Calculated properties

| Crystal | Space group | System | Theory | Remark | Result |
|---|---|---|---|---|---|
| Rh | Fm-3m | Nb on Rh's site next to a vacancy of Rh, in the lowest form on its migration path | RPBE | a rival form or path lies close; the same calculation in PBEsol missed its lab check | relaxation volume ΔV_rel -1.7 Å3 |
| 3C-SiC | - | complex of an oxygen substitutional on carbon and a phosphorus substitutional on silicon, lowest-energy configuration for each charge state | HSE06 | not checked against measurements | ΔV_rel (q = +1, E_F = E_V) 0.4 Å3; V_rel (q = +1, E_F = CBM) 0.0 Å3; strain derivative of the defect formation energy, dE_f/dε, for biaxial tension in the (001) plane, q = +1, E_F at the VBM -7 meV/%; lowest slope of formation energy vs. tensile strain among defect orientations, uniaxial stress along [110], charge +1, Fermi level at the valence band maximum -91 meV/%; max. dE_f/dε over orientations (uniaxial stress ∥ [110], tensile ε > 0, q = +1, E_F = E_VBM) 83 meV/% |
| rutile GeO2 | - | manganese substitutional on germanium, lowest-energy configuration for each charge state | HSE06 | not checked against measurements | Ω_rel at q = 0 -0.4 Å3 |
| HfSi2 | Cmcm | off-center Hf on Si's site, the 4c Si site whose nearest neighbor is Si at 2.39 Å | r2SCAN | - | relaxation volume in a 216-site supercell 13.1 Å3; d_min(defect–Si) 2.72 Å; Hf defect-atom offset from the site center, Δr 0.82 Å; Bader net charge of the hafnium atom forming the defect 0.89 e |
| monoclinic Ga2O3 | - | complex of a hydrogen interstitial and a native oxygen interstitial, lowest-energy configuration for each charge state | HSE06 | the pair may not be bound; not checked against measurements | ΔV_rel (q = +2, E_F = E_V) 12.3 Å3; V_rel (q = +2, E_F = CBM) 27.1 Å3 |
| ZnGaInO4 | No. 10 | complex of a nitrogen substitutional on oxygen and a tungsten substitutional on indium, ordered cations, ground-state configuration in each charge state | r2SCAN | not checked against measurements | ΔV_rel (q = +2, E_F = E_V) 4.4 Å3; V_rel (q = +2, E_F = CBM) 10.7 Å3; strain derivative of the defect formation energy, dE_f/dε, for biaxial tension in the (001) plane, q = +2, E_F at the VBM 217 meV/%; strain derivative of the defect formation energy under uniaxial tension along [100], charge state +2, Fermi level at the VBM 38 meV/% |
| Cu | No. 225 | substitutional magnesium | r2SCAN | - | relaxation volume in a 216-site supercell 5.6 Å3; d_min(defect–Cu) 2.58 Å; Bader net charge of the magnesium atom forming the defect 1.59 e |
| B2 NiAl | Pm-3m | Si on Al's site | RPBE | not checked against measurements | relaxation volume ΔV_rel -2.2 Å3; strain derivative of the formation energy under tensile biaxial strain in the (001) plane 14 meV/%; dE_f/dε (uniaxial stress ∥ [100], tensile ε > 0) 4 meV/% |
| β-Si3N4 | P63/m | Zn on Si's site, in its lowest form at each charge | r2SCAN | not checked against measurements | ΔV_rel (q = -2, E_F = E_V) 9.3 Å3; V_rel (q = -2, E_F = CBM) 4.7 Å3; strain derivative of the defect formation energy, dE_f/dε, for biaxial tension in the (001) plane, q = -2, E_F at the VBM -207 meV/%; lowest slope of formation energy vs. tensile strain among defect orientations, uniaxial stress along [100], charge -2, Fermi level at the valence band maximum -87 meV/%; max. dE_f/dε over orientations (uniaxial stress ∥ [100], tensile ε > 0, q = -2, E_F = E_VBM) -23 meV/% |
| monoclinic ZrO2 | P21/c | Fe on Zr's site, in its lowest form at each charge | r2SCAN | not checked against measurements | ΔV_rel (q = -1, E_F = E_V) -1.6 Å3; V_rel (q = -1, E_F = CBM) -1.7 Å3 |
| α-Al2O3 | No. 167 | nickel substitutional on aluminum, lowest-energy configuration for each charge state | r2SCAN | not checked against measurements | Ω_rel at q = 0 1.5 Å3 |
| zinc-blende GaP | No. 216 | native gallium interstitial, lowest-energy configuration for each charge state | r2SCAN | not checked against measurements | ΔV_rel (q = +1, E_F = E_V) 19.2 Å3; V_rel (q = +1, E_F = CBM) 16.1 Å3; strain derivative of the defect formation energy, dE_f/dε, for biaxial tension in the (001) plane, q = +1, E_F at the VBM -121 meV/%; strain derivative of the defect formation energy under uniaxial tension along [110], charge state +1, Fermi level at the VBM -59 meV/% |
| Si2N2O | No. 36 | antisite nitrogen on the oxygen sublattice, lowest-energy configuration for each charge state | DD-r2SCAN | not checked against measurements | ΔV_rel (q = +1, E_F = E_V) 2.3 Å3; V_rel (q = +1, E_F = CBM) 12.4 Å3 |
| W | No. 229 | substitutional F (F_W) in the off-centre configuration | r2SCAN | - | relaxation volume in a 216-site supercell -1.8 Å3; d_min(defect–W) 2.19 Å; F defect-atom offset from the site center, Δr 1.05 Å; Bader net charge of the fluorine atom forming the defect -0.79 e |
| zincite (ZnO) | - | complex of a copper substitutional on zinc and a zinc vacancy defect, lowest-energy structure on the migration pathway | PBEsol | a rival form or path lies close; not checked against measurements | ΔV_rel (q = -2, E_F = E_V) -0.7 Å3; V_rel (q = -2, E_F = CBM) -3.8 Å3 |
| Ag | Fm-3m | Ca on Ag's site at the intrinsic stacking fault on (111) | r2SCAN (VASP) | - | relaxation volume far from the fault 10.9 Å3 |
| NbN | No. 187 | hydrogen hopping between interstitial positions, highest TS for [001] diffusion, H–N coordination number 1 | r2SCAN | rough, from a coarse k-mesh | relaxation volume ΔV_rel 2.9 Å3 |
| Mo3Si | Pm-3n | Si on Mo's site | r2SCAN | - | relaxation volume in a 216-site supercell -1.4 Å3; d_min(defect–Mo) 2.36 Å; Si defect-atom offset from the site center, Δr 0.10 Å; Bader net charge of the silicon atom forming the defect 0.06 e |
| wurtzite GaN | P63mc | Fe on Ga's site, in its lowest form at each charge | DD-r2SCAN | not checked against measurements | Ω_rel at q = 0 1.1 Å3; rate of change of formation energy with (001) in-plane biaxial tensile strain at charge 0 -27 meV/%; ∂E_form/∂ε for [100] uniaxial loading with free lateral relaxation, tensile strain positive, charge 0 -9 meV/% |
| Si-I | - | complex of substitutional arsenic and substitutional zinc, lowest-energy configuration for each charge state | HSE06 | - | Ω_rel at q = 0 4.9 Å3; (dE_f/dε_∥)_min over orientations, (001) biaxial strain, tension positive, q = 0 -66 meV/%; maximum dE_f/dε over defect orientations for biaxial tensile strain in the (001) plane, charge state 0 -23 meV/%; rate of change of the formation energy with uniaxial-stress tensile strain along [110], q = 0, lowest value over orientations -48 meV/%; highest slope of formation energy vs. tensile strain among defect orientations, uniaxial stress along [110], charge 0 15 meV/% |
| NiSi2 | No. 225 | tungsten substitutional on nickel | PBEsol | not checked against measurements | relaxation volume ΔV_rel 7.9 Å3; strain derivative of the formation energy under tensile biaxial strain in the (001) plane -45 meV/%; dE_f/dε (uniaxial stress ∥ [100], tensile ε > 0) -13 meV/% |
| CsCl-type AlRu | - | silicon substitutional on ruthenium | r2SCAN | not checked against measurements | relaxation volume ΔV_rel 1.2 Å3; strain derivative of the formation energy under tensile biaxial strain in the (001) plane -18 meV/%; dE_f/dε (uniaxial stress ∥ [100], tensile ε > 0) -6 meV/% |
| face-centered cubic Au | - | substitutional germanium | PBEsol | this method missed its lab check | relaxation volume ΔV_rel 1.1 Å3; strain derivative of the formation energy under tensile biaxial strain in the (111) plane -7 meV/%; dE_f/dε (uniaxial stress ∥ [100], tensile ε > 0) -1 meV/% |
| HfO2 | No. 29 | complex of a magnesium substitutional on hafnium and an oxygen vacancy defect, lowest-energy configuration for each charge state | r2SCAN | not checked against measurements | ΔV_rel (q = -2, E_F = E_V) -0.9 Å3; V_rel (q = -2, E_F = CBM) -4.4 Å3; strain derivative of the defect formation energy, dE_f/dε, for biaxial tension in the (001) plane, q = -2, E_F at the VBM 13 meV/%; strain derivative of the defect formation energy under uniaxial tension along [100], charge state -2, Fermi level at the VBM 40 meV/% |
| InP | No. 216 | Bi solute atom at an P lattice site, coherent TB on (111),, twinned by rotation, not reflection, net charge 0 | r2SCAN (VASP) | - | relaxation volume far from the fault 19.2 Å3 |
| face-centered cubic Ir | - | substitutional niobium | PBEsol | this method missed its lab check | relaxation volume ΔV_rel 2.6 Å3; strain derivative of the formation energy under tensile biaxial strain in the (111) plane -93 meV/%; dE_f/dε (uniaxial stress ∥ [100], tensile ε > 0) -27 meV/% |
| ZrSi2 | No. 63 | tungsten substitutional on silicon, Si 4c site with nearest-neighbor Si at 2.60 Å | r2SCAN | - | relaxation volume in a 216-site supercell 5.8 Å3; d_min(defect–Si) 2.59 Å; W defect-atom offset from the site center, Δr 0.29 Å; Bader net charge of the tungsten atom forming the defect -0.13 e |
| ordered Hf0.5Zr0.5O2 | No. 7 | complex of a fluorine substitutional on oxygen and a silicon substitutional on hafnium, alloy with ordered site occupancies, energetically preferred defect structure taken separately for each charge | r2SCAN | not checked against measurements | ΔV_rel (q = +1, E_F = E_V) 4.9 Å3; V_rel (q = +1, E_F = CBM) 7.0 Å3; strain derivative of the defect formation energy, dE_f/dε, for biaxial tension in the (001) plane, q = +1, E_F at the VBM -98 meV/%; strain derivative of the defect formation energy under uniaxial tension along [100], charge state +1, Fermi level at the VBM -80 meV/% |
| cubic Y2O3 | Ia-3 | Ni on Y's site, in its lowest form at each charge | HSE06 | not checked against measurements | ΔV_rel (q = +1, E_F = E_V) -19.2 Å3; V_rel (q = +1, E_F = CBM) -14.5 Å3; strain derivative of the defect formation energy, dE_f/dε, for biaxial tension in the (001) plane, q = +1, E_F at the VBM 182 meV/%; lowest slope of formation energy vs. tensile strain among defect orientations, uniaxial stress along [110], charge +1, Fermi level at the valence band maximum 57 meV/%; max. dE_f/dε over orientations (uniaxial stress ∥ [110], tensile ε > 0, q = +1, E_F = E_VBM) 89 meV/% |
| wurtzite AlN | P63mc | Zr on Al's site, in its lowest form at each charge | HSE06 | not checked against measurements | Ω_rel at q = 0 9.5 Å3; rate of change of formation energy with (001) in-plane biaxial tensile strain at charge 0 -266 meV/%; rate of change of the formation energy with uniaxial-stress tensile strain along [100], q = 0, lowest value over orientations -116 meV/%; highest slope of formation energy vs. tensile strain among defect orientations, uniaxial stress along [100], charge 0 -84 meV/% |
| LaSi2 | No. 141 | silicon vacancy defect | r2SCAN | - | relaxation volume in a 216-site supercell -5.5 Å3; distance from the vacancy to the nearest Si atom 2.27 Å |
| low quartz (SiO2) | - | complex of an arsenic substitutional on silicon and a hydrogen interstitial, lowest-energy configuration for each charge state | DD-r2SCAN | not checked against measurements | Ω_rel at q = 0 26.1 Å3; rate of change of formation energy with (001) in-plane biaxial tensile strain at charge 0 -123 meV/%; rate of change of the formation energy with uniaxial-stress tensile strain along [100], q = 0, lowest value over orientations -71 meV/%; highest slope of formation energy vs. tensile strain among defect orientations, uniaxial stress along [100], charge 0 -21 meV/% |